Calculated properties

formula, space group, system, functional, remark, result
orthorhombic CuTa2O6 (copper(II) tantalate), "Imm2, orthorhombic", "(100) facet, d_slab = 5.7 Å", HSEsol, doubtful: it includes the strain energy of another functional's geometry, E_surf 0.86 J/m2
Zr3Pd4Sb2As2, I-42m, -, AM05, -, computed bandgap energy 0.45 eV
trigonal MgHgTe2, "P3m1, trigonal", "Ag_Mg, 1/9 substitution", r2SCAN-L, doubtful: it includes the strain energy of another functional's geometry, ΔE_sub 2.37 eV
WCr5, C2/m, "(100) surface, 8.6 Å film", AM05, -, work function φ 3.87 eV
monoclinic Nb3WS8, "Cm, monoclinic", "Ta_Nb (site 3 of 3), 1/12 substitution", rVV10, -, unit cell dimension a 5.772 Å; cell parameter along the b axis 3.332 Å; unit-cell edge length c 24.49 Å; average of the 6 shortest interatomic distances from the doping site 2.486 Å; atomic volume change ΔΩ/Ω_0 0.150 %
PdTl2Br6, Fm-3m, -, HSE06, -, ρ 5.817 g cm⁻³; average nearest-neighbor distance 2.737 Å; unit cell dimension a 10.43 Å; average Br nearest-neighbor distance 2.464 Å
orthorhombic Ti3TaGe2Si6, "C222, orthorhombic", -, r2SCAN+D3(BJ)-ATM+SOC, -, DOS within ~0.4 eV of E_F 0.264 states/eV per atom
LiAlP2S6, -, "Te substituting for P in a sheet, 1 in 8", HSE06, -, computed E_LUMO − E_HOMO 1.267 eV; net spin magnetization integrated over the cell 1 Bohr magnetons; largest local spin magnetic moment μ_spin 0.287 Bohr magnetons